Calculated properties

When antipolar o-ZrO$_{2}$ (Pbca) with 3.12% of cation sites occupied by Ba and 6.25% by Nb (zero pressure, one Zr$_{29}$Nb$_{2}$BaO$_{64}$ SQS) is calculated with r2SCAN+rVV10, the mean Bader charge of Nb is 2.87 e, the mean Bader charge of Zr is 2.69 e, the mean Bader charge of Ba is 1.54 e and the mean Bader charge of O is -1.33 e.